Computed values

formula  space group  system  functional  remark  result
Nb3Co3Ge2Si  P-62m  -  DFT (PBE)  doubtful: the average over energy may be far from the value at the Fermi level itself, and can even change the other way  density of electronic states g(E) within roughly 0.4 eV on either side of the Fermi level 0.826 states/eV per atom
LiCoAs  P4/nmm, no. 129  -  SCAN  doubtful  density of electronic states g(E) within roughly 0.4 eV on either side of the Fermi level 0.518 states/eV per atom
MgPd5P  P4/mmm  -  DFT (PBE)  doubtful  density of electronic states g(E) within roughly 0.4 eV on either side of the Fermi level 0.332 states/eV per atom
LiMgFe₄O₈  F-43m, no. 216  -  DFT (PBEsol)  not the ground state; doubtful: the run may have ended in a false, metastable or unconverged electronic or spin state  density of electronic states g(E) within roughly 0.4 eV on either side of the Fermi level 0.968 states/eV per atom; spin polarisation near the Fermi level -0.29 %; maximum local spin moment 3.060 μB
Rh₂Al₉  P2₁/c, no. 14  -  DFT (LDA)  -  density of electronic states g(E) within roughly 0.4 eV on either side of the Fermi level 0.244 states/eV per atom
Ni₅PtSi₃  Amm2, no. 38  -  DFT (LDA)  -  density of electronic states g(E) within roughly 0.4 eV on either side of the Fermi level 0.303 states/eV per atom
tungsten (W)  -  substitutional iron atom, site fraction 1/32  r2SCAN+rVV10  -  density of electronic states g(E) within roughly 0.4 eV on either side of the Fermi level 0.418 states/eV per atom; spin polarisation near the Fermi level 4.22 %; total spin moment per cell 2.776 μB; maximum local spin moment 2.752 μB
Ti₇CN₆  R-3m, no. 166  zirconium at the titanium position (site 4 of 4), with 4.76% zirconium  DFT (r2SCAN)  -  density of electronic states g(E) within roughly 0.4 eV on either side of the Fermi level 0.381 states/eV per atom
SnPt₂Se₆  R-3, no. 148  neutral antisite tin on the selenium sublattice, 36 atoms per supercell  optB88-vdW  -  density of electronic states g(E) within roughly 0.4 eV on either side of the Fermi level 0.234 states/eV per atom
NbMoSe₂Te₂  P-6m2, no. 187  tantalum at the niobium position, site fraction 1/4  optB88-vdW  doubtful  density of electronic states g(E) within roughly 0.4 eV on either side of the Fermi level 0.445 states/eV per atom
NbV  Pm-3m, no. 221  -  LDA (VWN)  -  density of electronic states g(E) within roughly 0.4 eV on either side of the Fermi level 1.594 states/eV per atom; directionally averaged bare plasma frequency 8.223 eV; direction-averaged ρλ 3.689 10⁻¹⁶ Ω m²
cerium dialuminide (CeAl₂)  Fd-3m, no. 227  zirconium at the cerium position, with 25% zirconium  DFT (PBE)  -  density of electronic states g(E) within roughly 0.4 eV on either side of the Fermi level 1.508 states/eV per atom; spin polarisation near the Fermi level 40.62 %; total spin moment per cell 2.625 μB; maximum local spin moment 0.787 μB
CuPt-ordered Ga₂AsSb  R3m, no. 160  -  DFT (PBEsol)  doubtful  density of electronic states g(E) within roughly 0.4 eV on either side of the Fermi level 0.042 states/eV per atom
L12 Mg₃Sn  -  neutral antisite tin on the magnesium sublattice, 32 atoms per supercell  DFT (PBEsol)  doubtful  density of electronic states g(E) within roughly 0.4 eV on either side of the Fermi level 0.407 states/eV per atom
ZrTa₂C₃  P2/m, no. 10  neutral tantalum vacancy (site 3 of 3), 24 atoms per supercell  DFT (r2SCAN)  -  density of electronic states g(E) within roughly 0.4 eV on either side of the Fermi level 0.210 states/eV per atom
Nb₆BC₃  C2, no. 5  -  DFT (PBEsol)  -  density of electronic states g(E) within roughly 0.4 eV on either side of the Fermi level 0.405 states/eV per atom